Calculations on a Zn atom (bonded to 4 O; 2.62 Å from the defect) at interstitial H (charge +1; as a hydroxyl; nearest metals Ga at 2.4 Å, Zn at 2.6 Å, Zn at 2.6 Å, Ga at 2.8 Å and Zn at 3.1 Å) in amorphous In-Ga-Zn oxide (In:Ga:Zn = 1:3:6) with r²SCAN (remark: not checked against measurements; a learned potential made the glass; without the cell's charged background, about 0.2 eV higher per unit of positive charge; with the core hole its sign may differ) yield an initial-state ΔBE(Zn 1s) vs. the Zn mean in the defect-free film of 0.38 eV and an initial-state chemical shift of the Zn 1s XPS binding energy from the same atom's defect-free value of 0.04 eV.
With r²SCAN, we obtain for a Zn atom (with a share of the trapped electrons; neighbours O at 1.99, 2.00 and 2.06 Å; nearest metal Ga at 2.56 Å; 4.32 Å from the defect) at interstitial H (charge -1; as a hydroxyl; nearest metals Ga at 2.4 Å, Ga at 2.4 Å, Ga at 2.7 Å, Zn at 2.8 Å and Ga at 3.1 Å) in amorphous gallium zinc oxide with an atomic Ga:Zn ratio of 2:1 (remark: not checked against measurements; a learned potential made the glass; metals trap two of the electrons; includes a lasting rearrangement of the glass; without the cell's charged background, about 0.2 eV higher per unit of positive charge; with the core hole its sign may differ) an initial-state ΔBE(Zn 1s) vs. the Zn mean in the defect-free film of 0.14 eV and an initial-state chemical shift of the Zn 1s XPS binding energy from the same atom's defect-free value of 0.77 eV.
Calculations on a Zn atom (neighbours O at 1.95, 1.96, 1.97 and 2.05 Å; nearest metal Zn at 3.03 Å) in amorphous indium zinc oxide with an atomic In:Zn ratio of 1:1 (defect-free, melt-quenched sample 7) with r²SCAN (remark: not checked against measurements; a learned potential made the glass) yield an initial-state ΔBE(Zn 1s) vs. the Zn mean in the defect-free film of 0.00 eV.
With r²SCAN, we obtain for a Zn atom (bonded to 4 O; 2.39 Å from the defect) at two interstitial H from a split H2 (charge 0; as one H on metal and a hydroxyl; the metals nearest to either H are Zn at 1.6 Å, Zn at 2.4 Å, Zn at 2.5 Å, In at 2.6 Å and In at 2.7 Å) in amorphous indium zinc oxide with an atomic In:Zn ratio of 1:5 (remark: not checked against measurements; a learned potential made the glass; includes a lasting rearrangement of the glass; with the core hole its sign may differ) an initial-state ΔBE(Zn 1s) vs. the Zn mean in the defect-free film of -0.07 eV and an initial-state chemical shift of the Zn 1s XPS binding energy from the same atom's defect-free value of 0.45 eV.
With r²SCAN, we obtain for a Zn atom (bonded to 4 O; to 3 O without the defect; 3.83 Å from the defect) at an O vacancy (charge +2; the missing O was bonded to 2 In and 2 Zn; nearest metals Zn at 2.1 Å, In at 2.2 Å, In at 2.4 Å, Zn at 3.1 Å and In at 3.8 Å) in amorphous In-Ga-Zn oxide (In:Ga:Zn = 3:1:1) (remark: not checked against measurements; a learned potential made the glass; without the cell's charged background, about 0.2 eV higher per unit of positive charge; with the core hole its sign may differ) an initial-state ΔBE(Zn 1s) vs. the Zn mean in the defect-free film of 0.14 eV and an initial-state chemical shift of the Zn 1s XPS binding energy from the same atom's defect-free value of -0.68 eV.
Calculations on a Zn atom (bonded to 4 O; to 5 O without the defect; 2.29 Å from the defect) at an O vacancy with one H 2.4 Å away (charge -1; as H on metal; the missing O was bonded to 4 Zn; the metals nearest to the vacant site are Zn at 1.6 Å, Zn at 1.6 Å, Zn at 1.8 Å, Zn at 2.3 Å and Zn at 3.2 Å) in amorphous gallium zinc oxide with an atomic Ga:Zn ratio of 1:5 with r²SCAN (remark: not checked against measurements; a learned potential made the glass; the structure isn't a minimum in HSE06; it may ionize in a larger cell; metals trap two of the electrons, and in HSE06 such forms are almost never as stable as charge +1; without the cell's charged background, about 0.2 eV higher per unit of positive charge; with the core hole its sign may differ) yield an initial-state ΔBE(Zn 1s) vs. the Zn mean in the defect-free film of 0.41 eV and an initial-state chemical shift of the Zn 1s XPS binding energy from the same atom's defect-free value of 0.53 eV.
Calculations on a Zn atom (bonded to 4 O; 3.85 Å from the defect) at an O vacancy holding two H (charge +2; as one H on metal and a hydroxyl; the missing O was bonded to 2 In, 1 Ga and 1 Zn; nearest metals Zn at 2.0 Å, In at 2.2 Å, In at 2.3 Å, Ga at 2.5 Å and In at 3.4 Å) in amorphous In-Ga-Zn oxide (In:Ga:Zn = 1:2:1) with r²SCAN (remark: not checked against measurements; a learned potential made the glass; without the cell's charged background, about 0.2 eV higher per unit of positive charge; with the core hole its sign may differ) yield an initial-state ΔBE(Zn 1s) vs. the Zn mean in the defect-free film of 0.43 eV and an initial-state chemical shift of the Zn 1s XPS binding energy from the same atom's defect-free value of 0.01 eV.
With r²SCAN, we obtain for a Zn atom (bonded to 4 O; 3.60 Å from the defect) at an O vacancy holding one H (charge -1; as H on metal; the missing O was bonded to 3 In and 1 Zn; nearest metals In at 2.0 Å, Zn at 2.4 Å, In at 2.4 Å, In at 2.5 Å and Zn at 2.9 Å) in amorphous InGaZnO_x (In/Ga/Zn molar ratio 2/1/3) (remark: not checked against measurements; a learned potential made the glass; metals trap two of the electrons, and in HSE06 such forms are almost never as stable as charge +1; includes a lasting rearrangement of the glass; without the cell's charged background, about 0.2 eV higher per unit of positive charge; with the core hole its sign may differ) an initial-state ΔBE(Zn 1s) vs. the Zn mean in the defect-free film of 0.11 eV and an initial-state chemical shift of the Zn 1s XPS binding energy from the same atom's defect-free value of 0.20 eV.
Calculations on a Zn atom (bonded to 4 O; 3.22 Å from the defect) at interstitial H (charge -1; as H on metal; nearest metals Zn at 1.7 Å, In at 2.0 Å, Zn at 2.7 Å, In at 2.8 Å and Zn at 2.9 Å) in amorphous indium zinc oxide with an atomic In:Zn ratio of 1:2 with r²SCAN (remark: not checked against measurements; a learned potential made the glass; usually not the lowest form at this charge; includes a lasting rearrangement of the glass; without the cell's charged background, about 0.2 eV higher per unit of positive charge; with the core hole its sign may differ) yield an initial-state ΔBE(Zn 1s) vs. the Zn mean in the defect-free film of -0.22 eV and an initial-state chemical shift of the Zn 1s XPS binding energy from the same atom's defect-free value of -0.11 eV.
Calculations on a Zn atom (bonded to 3 O and 1 H; to 4 O without the defect; 1.91 Å from the defect) at an O vacancy holding two H (charge +2; as one H on metal and a hydroxyl; the missing O was bonded to 4 Zn; nearest metals Zn at 1.9 Å, Zn at 1.9 Å, Zn at 2.1 Å, Zn at 3.2 Å and Zn at 3.4 Å) in amorphous indium zinc oxide with an atomic In:Zn ratio of 1:3 with r²SCAN (remark: not checked against measurements; a learned potential made the glass; without the cell's charged background, about 0.2 eV higher per unit of positive charge; with the core hole its sign may differ) yield an initial-state ΔBE(Zn 1s) vs. the Zn mean in the defect-free film of 0.77 eV and an initial-state chemical shift of the Zn 1s XPS binding energy from the same atom's defect-free value of 0.98 eV.
With r²SCAN, we obtain for a Zn atom (bonded to 5 O; 3.79 Å from the defect) at an O vacancy holding one H (charge -1; as H on metal; the missing O was bonded to 2 In, 1 Ga and 1 Zn; nearest metals Ga at 2.1 Å, In at 2.2 Å, Zn at 2.2 Å, In at 2.4 Å and Zn at 3.2 Å) in amorphous InGaZnO_x (In/Ga/Zn molar ratio 1/3/2) (remark: not checked against measurements; a learned potential made the glass; it may ionize in a larger cell; metals trap two of the electrons, and in HSE06 such forms are almost never as stable as charge +1; without the cell's charged background, about 0.2 eV higher per unit of positive charge; with the core hole its sign may differ) an initial-state ΔBE(Zn 1s) vs. the Zn mean in the defect-free film of 0.12 eV and an initial-state chemical shift of the Zn 1s XPS binding energy from the same atom's defect-free value of -0.02 eV.
With r²SCAN, we obtain for a Zn atom (bonded to 4 O; 3.72 Å from the defect) at an O vacancy (charge 0; the missing O was bonded to 2 In and 2 Zn; nearest metals In at 1.5 Å, Zn at 1.8 Å, Zn at 2.2 Å, Ga at 3.0 Å and In at 3.1 Å) in amorphous InGaZnO_x (In/Ga/Zn molar ratio 1/1/4) (remark: not checked against measurements; a learned potential made the glass; with the core hole its sign may differ) an initial-state ΔBE(Zn 1s) vs. the Zn mean in the defect-free film of -0.10 eV and an initial-state chemical shift of the Zn 1s XPS binding energy from the same atom's defect-free value of -0.04 eV.
Calculations on a Zn atom (bonded to 4 O; 3.44 Å from the defect) at an O vacancy with one H 2.6 Å away (charge -1; as H on metal; the missing O was bonded to 4 Zn; the metals nearest to the vacant site are Zn at 1.5 Å, Zn at 1.6 Å, Zn at 1.8 Å, Zn at 2.1 Å and Zn at 3.5 Å) in amorphous gallium zinc oxide with an atomic Ga:Zn ratio of 1:2 with r²SCAN (remark: not checked against measurements; a learned potential made the glass; metals trap two of the electrons, and in HSE06 such forms are almost never as stable as charge +1; without the cell's charged background, about 0.2 eV higher per unit of positive charge; with the core hole its sign may differ) yield an initial-state ΔBE(Zn 1s) vs. the Zn mean in the defect-free film of 0.16 eV and an initial-state chemical shift of the Zn 1s XPS binding energy from the same atom's defect-free value of -0.10 eV.
With r²SCAN, we obtain for a Zn atom (bonded to 4 O; 3.80 Å from the defect) at interstitial H (charge -1; as a hydroxyl; nearest metals Zn at 2.4 Å, In at 2.4 Å, Zn at 2.4 Å, In at 2.5 Å and Zn at 2.9 Å) in amorphous InGaZnO_x (In/Ga/Zn molar ratio 5/1/6) (remark: not checked against measurements; a learned potential made the glass; the structure isn't a minimum in HSE06; it may ionize in a larger cell; metals trap two of the electrons, and in HSE06 such forms are almost never as stable as charge +1; without the cell's charged background, about 0.2 eV higher per unit of positive charge; with the core hole its sign may differ) an initial-state ΔBE(Zn 1s) vs. the Zn mean in the defect-free film of 0.38 eV and an initial-state chemical shift of the Zn 1s XPS binding energy from the same atom's defect-free value of 0.19 eV.
Calculations on a Zn atom (bonded to 4 O; 3.86 Å from the defect) at interstitial H (charge -1; as H on metal; nearest metals Zn at 1.7 Å, Zn at 1.8 Å, Zn at 2.3 Å, Zn at 2.4 Å and Zn at 2.7 Å) in amorphous gallium zinc oxide with an atomic Ga:Zn ratio of 1:1 with r²SCAN (remark: not checked against measurements; a learned potential made the glass; usually not the lowest form at this charge; includes a lasting rearrangement of the glass; without the cell's charged background, about 0.2 eV higher per unit of positive charge; with the core hole its sign may differ) yield an initial-state ΔBE(Zn 1s) vs. the Zn mean in the defect-free film of -0.36 eV and an initial-state chemical shift of the Zn 1s XPS binding energy from the same atom's defect-free value of 0.20 eV.
Calculations on a Zn atom (bonded to 4 O; to 5 O without the defect; 3.74 Å from the defect) at an O vacancy with one H 4.2 Å away (charge -1; as H on metal; the missing O was bonded to 2 In, 1 Ga and 1 Zn; the metals nearest to the vacant site are In at 1.6 Å, In at 2.0 Å, Zn at 2.2 Å, Ga at 3.3 Å and Ga at 3.4 Å) in glassy InGaZnO4 with r²SCAN (remark: not checked against measurements; a learned potential made the glass; metals trap two of the electrons, and in HSE06 such forms are almost never as stable as charge +1; without the cell's charged background, about 0.2 eV higher per unit of positive charge; with the core hole its sign may differ) yield an initial-state ΔBE(Zn 1s) vs. the Zn mean in the defect-free film of 0.00 eV and an initial-state chemical shift of the Zn 1s XPS binding energy from the same atom's defect-free value of -0.02 eV.